Computed values

According to rev-vdW-DF2, an ordered monolayer of the phosphonic acid C4H11O3P (R-PO(OH)2 → RPO3H* + ½ H2, R = butyl) on bare Ag(111) (remark: not checked against measurements; a small difference, which magnifies errors) has a differential reaction energy per molecule from 3.47 to 3.97 molecules/nm² (negative = favorable) of -1.8 eV and a differential reaction energy per molecule from 3.97 to 4.63 molecules/nm² (negative = favorable) of -0.7 eV.

At the transition-state theory on rev-vdW-DF2//r2SCAN+rVV10 level, the reaction O-H* + RuCpEt(CO)2 → O-Ru(C5H5)(CO)2* + C2H6 (RuCpEt(CO)2 = dicarbonyl(cyclopentadienyl)(ethyl)ruthenium) on amorphous HfO2 with 6.7 OH per nm² (1.19 nm² cell, gas at 10 Pa) (remark: this method missed its lab check on sticking probabilities; one patch of a glass that a learned potential made; with estimated vibrations) shows a log10(r_net / s⁻¹) per site at 150 °C, competing reactions neglected of -10.9, a log10(r_net / s⁻¹) per site at 250 °C, competing reactions neglected of -9.2, a log10(r_net / s⁻¹) per site at 350 °C, competing reactions neglected of -8.0 and a log10(r_net / s⁻¹) per site at 450 °C, competing reactions neglected of -7.2.

At the transition-state theory on r2SCAN+rVV10 level, the reaction HfCl4 → HfCl3* + Cl* at a full inhibitor layer of bis(dimethylamino)dimethylsilane (bound by SiMe2(NMe2)2 → SiC6H17N2* + ½ H2; 1.2 per nm²) on clean (111) surface of platinum (1.67 nm² cell, gas at 10 Pa) (remark: not checked against measurements; with estimated vibrations) shows an E_a(from adsorbed state, 250 °C) in the Arrhenius rate law of 0.51 eV, a log10 of the attempt frequency for reaction from the adsorbed state in s⁻¹ at 250 °C of 13.1, a log10 k_fwd (k_fwd in s⁻¹, adsorbed reactant) at 250 °C of 8.2, a log10(k_rev/s⁻¹) at 250 °C of 11.2 and a lg(r_f / s⁻¹) per site, reverse reaction excluded, T = 250 °C of 4.1.

According to ωB97M-V//PBE0-D3(BJ), the gas-phase reaction TiCp(OiPr)3 → TiCpH(OiPr)2 + Me2CO (remark: not checked against measurements) has a ΔH‡ (298 K), one step of 200.5 kJ/mol, a ΔG^‡ for one step at 298 K, 1 bar of 205 kJ/mol, a ΔG^‡ for one step at 500 K, 1 bar of 206 kJ/mol and a ΔG^‡ for one step at 700 K, 1 bar of 207 kJ/mol.

According to ωB97M-V//ωB97X-D3(BJ), gaseous GeCl2(OiPr) (name: dichloro(isopropoxo)germanium) (remark: the ion is at best metastable) has a ΔE_relax (cation, neutral geometry → cation geometry) of -1.17 eV.

According to ωB97M-V//ωB97X-D3(BJ), gaseous Si(vinyl) (name: vinylsilicon) (remark: not checked against measurements) has a vertical ionisation energy (VIE) of 6.83 eV, an adiabatic ionization potential of 6.57 eV, an E(neutral) − E(anion) with both at the neutral equilibrium geometry of 0.93 eV, an adiabatic electron affinity (AEA) of 0.97 eV and a VDE (anion) of 1.00 eV.

At the r2SCAN+rVV10 level, one Kr atom on free-standing monolayer h-BN with a four-atom hole (one N and its three neighbours) whose 6 rim atoms are replaced by O (at the transition state for passing through) shows a highest harmonic wavenumber of the guest with the sheet frozen of 190 1/cm and a harmonic vib. freq. of the guest (2nd highest, frozen host) of 182 1/cm.

According to HSE06, a Ga dangling bond (backed by three N) with Si in place of the Ga near the interface of Al2O3 on Al0.25Ga0.75N(0001) (0.8 Å into the Al0.25Ga0.75N from interface 1, the Ga face, (0001), of Al0.25Ga0.75N against Al2O3) (remark: one site in one model) has an integrated spin density in charge state +1 of 1 μB, a shortest bond distance from the Si atom, to a neighbouring N, charge state +1 of 1.791 Å, an IAO atomic charge of Si for the defect in charge state +1 of 1.11 e and a largest atomic Hirshfeld spin population, on Si, charge state +1 of 0.55 μB.

At the r2SCAN+rVV10 level, a Cl atom (bonded to 3 Cu of the surface) of the adsorbed product of the step MoCl5 → MoCl4* + Cl* on pristine copper (111) substrate (coverage 1.14 per nm²) (remark: the product may have lower forms) shows a length of the shortest bond from chlorine to surface copper of 2.34 Å, a maximum bond length r_max(Cl–Cu_surf) of 2.36 Å and a Δz above the uppermost heavy atom of the adsorbate-free surface of 1.9 Å.

According to transition-state theory on optB88-vdW//r2SCAN+rVV10, the reaction butanal → C4H7O* + H* (by C-H scission) on bare W(110) (1.13 nm² cell, gas at 10 Pa) (remark: r2SCAN+rVV10 missed its lab check on sticking probabilities) has an E_a(from adsorbed state, 250 °C) in the Arrhenius rate law of 0.27 eV, a log10 k_fwd (k_fwd in s⁻¹, adsorbed reactant) at 250 °C of 10.6, a log10(k_rev/s⁻¹) at 250 °C of 6.7 and a log10 of the reaction probability at 250 °C of 0.0.

At the HSE06 on r2SCAN geometries level, a Ga atom (bonded to 5 O; 3.35 Å from the defect) at interstitial H (charge +1; as a hydroxyl; nearest metals In at 2.5 Å, In at 2.7 Å, Ga at 2.7 Å, Ga at 2.9 Å and In at 3.1 Å) in amorphous form of InGaZnO4 (remark: such values missed their lab check; a learned potential made the glass) shows a gallium-71 quadrupolar coupling C_Q of 21.2 MHz.

At the rev-vdW-DF2 level, Ir(EtCp)(chd) adsorbed on Ir(111) (chd: 1,3-cyclohexadiene) shows a shortest interfacial C–Ir bond, adsorbate C to surface Ir of 2.12 Å, a longest C–C bond in the adsorbed species of 1.54 Å, a longest Ir–C bond in the adsorbed species of 2.43 Å, a length of the Ir–H bond in the adsorbed state of 1.84 Å and a length of the C–H bond in the adsorbed state of 1.25 Å.

At the rev-vdW-DF2 level, one nitrogen atom incorporated on the nickel sublattice of NiSi at 5.0 Å below the Ni/Si-terminated (010) face (axes b < a < c, N relaxes off the site) shows a height of N relative to the top atomic plane of the clean surface of -5.00 Å, a N off-centering distance of 1.08 Å, a d_min(N–Si) of 1.81 Å, a d_min(N–Ni) of 1.94 Å, a Bader effective charge of N of -2.09 e and a max. host atom displacement of 0.37 Å.

According to r2SCAN, the Co interstitial (Co_{i}) in niobium carbide (NbC) (Fm-3m) (remark: not checked against measurements) has a heat of solution of Co from bulk cobalt of 3.81 eV.

At the r2SCAN level, fcc Rh Σ11 (113)[1-10] symmetric tilt grain boundary containing Cl solute (one solute atom per 0.84 nm²) (remark: this method missed its lab check) shows an E_seg,min (from a bulk Rh substitutional site, negative if bound) of -0.82 eV.

At the ωB97X-D3(BJ) level, gaseous RhI4⁻ (singlet, anion of: rhodium tetraiodide) (remark: a ground state's spin is unsure) shows a zero-point energy correction of 0.077 eV, a lowest harmonic vibrational wavenumber of 47 1/cm and a highest normal-mode frequency (harmonic) of 263 1/cm.

At the LDA level, rock salt AlN with Ca on 4.17% of the cation sites and Zr on 4.17% of the cation sites (stress-free, one quasi-random Al44Ca2Zr2N48 cell) (remark: the same calculation in HSE06 missed its lab check) shows a theoretical energy band gap (counting any defect levels) of 2.5 eV.

According to r2SCAN, molybdenum disilicide (MoSi2) (I4/mmm) (C11b structure, in uniaxial strain normal to (110), lateral lattice held) has a lowest vibrational frequency of a small supercell strained 6% in tension (rigid translations removed, imaginary shown as negative) of 4.68 THz and a lowest vibrational frequency of a small supercell strained 9% in tension (rigid translations removed, imaginary shown as negative) of 3.32 THz.

According to r2SCAN, a Zn atom (bonded to 4 O; 3.45 Å from the defect) at interstitial H (charge +1; as a hydroxyl; nearest metals In at 2.6 Å, In at 2.6 Å, In at 2.7 Å, In at 2.8 Å and Zn at 3.5 Å) in a-InGaZnO (In:Ga:Zn = 5:1:6) (remark: such values missed their lab check; a learned potential made the glass; includes a lasting rearrangement of the glass) has a C_Q(⁶⁷Zn) of 16.9 MHz and an electric-field-gradient (EFG) asymmetry η of 0.45.

At the PBEsol ΔSCF on r2SCAN+rVV10 geometries level, a C atom (bonded to 3 H and C) of intact adsorbed EtOH on pristine ruthenium (0001) substrate (coverage 0.99 per nm²) shows a C 1s binding energy (referenced to the Fermi level, calibrated to one measured line) of 284.54 eV.

According to PBEsol, H randomly substituted for N in tantalum nitride (TaN) (P-6m2) (2.9 per 100 lattice sites, or 6% of the N sites) has a DOS at E_F of 0.23 states/(eV atom).

At the scalar-relativistic r2SCAN level, a single gas-phase pair of neutral Ca and Cr atoms (lowest electronic state found, spin-unrestricted) shows a net number of unpaired electrons at 0.2 Å of 0.00, a net number of unpaired electrons at 0.25 Å of 0.00, a net number of unpaired electrons at 0.3 Å of 0.00, a net number of unpaired electrons at 0.35 Å of 0.00, a net number of unpaired electrons at 0.4 Å of 0.00 and a net number of unpaired electrons at 0.45 Å of 0.00.

According to DD-PBE0 on HSE06 geometries, the Zn interstitial (Zn_{i}) in diamond cubic silicon (charge +1, spin 1/2, about Td symmetry, nucleus: Si with 4 Si at 2.35 to 2.36 Å, 4.72 Å from the atom with the most spin, mean of 4 alike) (remark: probably depends on the cell's size; the isotropic part lacks core polarization) has an isotropic hyperfine constant a(²⁹Si) of -15.3 MHz and an axial component b of the ²⁹Si hyperfine tensor (A∥ = a + 2b) of -0.23 MHz.

At the ωB97M-V//ωB97X-D3(BJ) level, the reaction Fe(CO)3(OH2)(g) + e⁻ → Fe(CO)3⁻(g) + H2O⁺(g) + e⁻ (remark: not checked against measurements; a ground state's spin is unsure) shows a minimum energy thermochemically required for the reaction at 0 K of 11.88 eV.